| Formula | Space group | Case | experiment | Functional | Remark | Result |
|---|---|---|---|---|---|---|
| In2O | Pn-3m | - | - | rev-vdW-DF2 | - | mean atomic volume 22.2 Å3/atom |
| PtSSe | - | sheet | - | DFT (PBEsol) | doubtful | ionization energy 6.33 eV |
| alpha-Ti | P63/mmc | +1.5% biaxial strain in the (0001) plane | - | PET-MAD-S 1.6 (machine-learned potential) | - | min. optical phonon freq. at Γ (imag. as negative) 113.3 1/cm |
| CaSbBr | No. 69 | - | - | revPBE+D3(BJ) | - | mean atomic volume 27.7 Å3/atom |
| SnGe4Si7 | Cm | - | - | DFT (PBE) | - | mean atomic volume 22.6 Å3/atom |
| Sn3GeSi2N8 | Pm | - | - | DFT (PBE) | - | conduction-band effective mass 0.25 m0 |
| wurtzite ZnO | P63mc | at 2 GPa | ZnO (P63mc) at ambient pressure: band gap 3.35 eV (300 K) | HSE06@PBE | - | theoretical lowest direct bandgap 2.599 eV |
| Tl3Mg | P63/mmc | -3% uniaxial strain along [11-20] | - | PET-OMAD-S (machine-learned potential) | - | E_strained − E_unstrained 1.582 meV per atom; uniaxial normal stress (compression negative) -0.698 GPa |
| LiAgSn2 | P-3m1 | - | - | DFT (PBE) | - | formation energy -0.10 eV atom⁻¹ |
| ordered Zr0.25Ti0.75O2 | No. 3 | +1.6% uniaxial strain along [001] | - | MACE-MPA-0 (machine-learned potential) | - | mean atomic volume 11.2 Å3/atom |
| half-Heusler ScAuSn | F-43m | +3% uniaxial strain along [001], other dimensions held | - | DFT (PBE) | - | average nearest-neighbour interatomic distance 2.848 angstrom; smallest first-neighbour distance of tin 2.848 angstrom; longest Sn–neighbour distance in the first coordination sphere 2.848 angstrom |
| ordered Li2Mg0.5Zn0.5Si0.5Ge0.5O4 | No. 6 | at 6 GPa | - | DFT (PBEsol) | - | longest Ge–neighbour distance in the first coordination sphere 1.764 angstrom; ΔV/V -5.696 % |
| Ti3AlGe2 | P63/mmc | - | - | DFT (PBE) | - | mean atomic volume 18.1 Å3/atom |
| ordered Mg0.375Hg0.375Zn0.25Se | No. 35 | on the lattice of Cd3Hg3Zn2Se8 | - | r2SCAN meta-GGA | - | G_Hill 18.75 GPa; Young's modulus E in the Hill approximation 49.46 GPa; Poisson's ratio (Voigt–Reuss–Hill average) 0.319; polycrystalline P-wave velocity 3.600 km/s; polycrystalline transverse sound velocity 1.857 km/s |
| HfTiNbN3 | No. 156 | - | - | DFT (PBEsol) | - | theoretical VBM–CBM gap 0.00 eV |
| Ba2HfTiO6 | P4/mmm | at 8 GPa | - | DFT (PBE) | - | cell parameter a 5.712 angstrom; lattice constant c 4.068 angstrom; density 7.470 g/cm3; average nearest-neighbour interatomic distance 2.163 angstrom; ⟨dNN⟩ (Hf site, 6-fold coordination) 2.062 angstrom |